Simulation summary

Formula & Symmetry & Case & Functional & Remark & Result & measured \\
\hline
Li2PbGeS3Se & Cm & (010) surface, 9.2 Å film & HSE & - & theoretical VBM–CBM gap 2.9 eV & - \\
cubic PtCo₃Al₄ & Im3̄m & - & GGA-PBEsol & - & V/N 12 Å3/atom & - \\
tetragonal La₂Ta₄Si₃GeC₂ & I4mm & - & r²SCAN & - & near-Fermi-level density of states (DOS, window half-width ≈ 0.4 eV) 0.503 states/eV per atom; alloy formation enthalpy from the P4/mmm parent compounds LaTa₂Si₂C and LaTa₂Ge₂C -1.275 meV atom⁻¹ & - \\
MgAl2O4 spinel & Fd-3m & - & DSH & - & theoretical largest energy gap near the Fermi level 9.206 eV; theoretical gap between the highest occupied and lowest unoccupied levels 9.206 eV & - \\
monoclinic KAsF₆ & C2/m & (010) surface plane, 3.8 Å thick & HSE & - & theoretical VBM–CBM gap 8.6 eV & - \\
double perovskite La₂NiPtO₆ & - & (010) surface plane, 5.7 Å thick & GGA-PBEsol & - & surface energy per unit area 1.1 J/m2 & - \\
β-SrHN & - & (110) surface plane, 10.4 Å thick & r²SCAN & - & extent of the slab's atomic coordinates along the surface normal 10.43 Å; minimum distance between any two atoms 1.027 Å & - \\
Hf₂PtS₃Se₃ & - & neutral S-site vacancy (site 2 of 3) in a sheet, 27 atoms per supercell & WC & doubtful & theoretical largest energy gap near the Fermi level 0.329 eV & - \\
triclinic NaAuPbTe₂ & P1̄ & neutral Na-site vacancy, 30-site supercell, all Δμ = 0 relative to the elemental phases & HSE & doubtful: it includes the strain energy of another functional's geometry & formation energy 2.5 eV & - \\
orthorhombic ordered K₀.₅Na₀.₅C & Pnma & (010) surface plane, 5.4 Å thick & r²SCAN+D3(BJ)-ATM & - & theoretical minimum direct band gap 3.736 eV & - \\
Sb₆STe₈ & - & neutral Te-site vacancy (site 2 of 3) in a sheet, 30 atoms per supercell & GGA-PBEsol & doubtful & EA 4.4 eV & - \\
anorpiment (As₂S₃) & P1̄ & substitutional Sb on the S site (site 5 of 6), 1 in every 24 substituted & r²SCAN+D3(BJ)-ATM & - & theoretical largest energy gap near the Fermi level 0.930 eV; theoretical gap between the highest occupied and lowest unoccupied levels 0.930 eV & undoped As2S3 (amorphous, glass): band gap = 2.5 eV \\
tetragonal Hf₅NbFe₄ & P4/mmm & - & r²SCAN & - & V/N 16 Å3/atom & - \\
Na2CrF4 & P21/c & (010) surface, 9.4 Å film & HSE & - & EA 1.1 eV & - \\
LaPd2GeSb & P4/nmm & (110) surface, 8.9 Å film & DFT-LDA & doubtful: it includes the strain energy of another functional's geometry & surface energy per unit area 1.3 J/m2 & - \\
hexagonal LaIrZn & P6̄m2 & (112̄0) surface plane, 10.8 Å thick & GGA-PBEsol & - & surface energy per unit area 1.2 J/m2 & - \\
tetragonal NbW & P4/nmm & (001) surface plane, 6.5 Å thick & DFT-LDA & - & near-Fermi-level density of states (DOS, window half-width ≈ 0.2 eV) 1.773 states/eV per atom & - \\
triclinic CrAu₈Ag₂ & P1̄ & (100) surface plane, 9.8 Å thick & r²SCAN & not the ground state & workfunction 4.9 eV & - \\
rhombohedral Au₄InP₁₀ & R3m & neutral N at an interstitial site, 30 atoms per supercell & HSE & - & near-Fermi-level density of states (DOS, window half-width ≈ 0.4 eV) 0.185 states/eV per atom & - \\
InS & - & substitutional Ga on the In site in a sheet, 1 in every 18 substituted & r²SCAN+D3(BJ)-ATM & doubtful: it includes the strain energy of another functional's geometry & ΔE_sub -0.1 eV & - \\
tetragonal La₂AuAl₇ & P4mm & neutral La-site vacancy (next to 16 Al), 40 atoms per supercell & r²SCAN & - & average nearest-neighbor outward relaxation at the defect site -0.023 Å; largest host-atom relaxation distance 0.065 Å & - \\
cubic TaNi₂Al & Fm3̄m & (110) surface plane, 8.4 Å thick & HSEsol+SOC & - & theoretical VBM–CBM gap 0.0 eV & bulk TaNi2Al (Heusler, Fm-3m): band gap = 0 eV (a metal, no gap) \\
tetragonal BaCu₂GaS₄ & I4̄2m & (100) surface plane, 9.5 Å thick & HSE & doubtful: it includes the strain energy of another functional's geometry & surface energy per unit area 0.3 J/m2 & - \\
tetragonal YAu₂ & I4/mmm & substitutional Cd on the Au site, 1 in every 18 substituted & r²SCAN+D3(BJ)+SOC & - & near-Fermi-level density of states (DOS, window half-width ≈ 0.4 eV) 0.348 states/eV per atom & - \\